monoclinic HfO₂(-111) hydroxylated to 2.3 bridged and 2.3 terminal OH groups/nm², surface O atom (bonded to Hf, and to Hf of the adsorbate; 0.3 Å above the adsorbate-free surface's top heavy atom; one of 2 alike) beside the adsorbed product of the step O-H* + (O)2Hf(NMe2)2* → (O)3Hf(NMe2)* + HNMe2 (earlier: Hf(NMe2)4 binds at O-H and loses NMe2 as HNMe2, then the grafted group loses NMe2 as HNMe2 to another O-H), adsorbed at a surface density of 0.76 × 10¹⁴ per cm² by r²SCAN+rVV10 (remark: the product may have lower forms) -> bond length O-Hf 2.02 Å, bond length O-Hf (to the adsorbate) 1.89 Å
HF(ads) on Mo₅Si₃(110) with Si termination by rev-vdW-DF2 (remark: this method missed its lab check on binding energies) -> harmonic free energy of adsorption at 10 Pa (200 °C) 0.71 eV, harmonic free energy of adsorption at 10 Pa (300 °C) 0.89 eV, harmonic free energy of adsorption at 10 Pa (400 °C) 1.07 eV
clean GaN(10-10), reaction Al (adatom) + Ga (top layer) → Al (top layer) + Ga (adatom) (an adatom's exchange into the top layer), 1.32 nm² cell by HSE06-D3(BJ)//r²SCAN+rVV10 (remark: not checked against measurements) -> reaction energy -1.67 eV
amorphous SiO2 with 4.1 OH per nm², band of the rock of CH3 bonded to N (mixed with the umbrella of CH3 bonded to Si; the highest in wavenumber of 4 such; one mode per cell) at the reacting site before the step O-H* + O-SiMe2(NMe2)* → (O)2SiMe2* + HNMe2 (earlier: SiMe2(NMe2)2 binds at O-H and loses NMe2 as HNMe2), 1.5 nm² cell by PBEsol (remark: not checked against measurements; one small patch, and a learned potential made the glass) -> infrared intensity (per cell, field normal to the surface) 2.0 km/mol